intermetallic ScZr$_3$Al$_2$ [P$\bar{4}$m2] by MS0 -> formation energy -0.22 eV/atom
indium gallium antimonide In$_5$GaSb$_6$ [P$\bar{4}$m2] by PET-MAD-S 1.6 (machine-learned potential) -> formation energy -0.23 eV/atom
intermetallic PdAuSn [I4mm] by r2SCAN meta-GGA -> formation energy -0.26 eV/atom
IrSn2 [Fm-3m] by MS2 -> formation energy -0.37 eV/atom